Within GGA-PBE, Gd2ZnS4 (Pc) is found to have a formation energy per atom of -1.68 eV atom⁻¹.
Within GGA-PBE, RbAgUSe3 (Cmcm) is found to have a formation energy per atom of -1.03 eV atom⁻¹.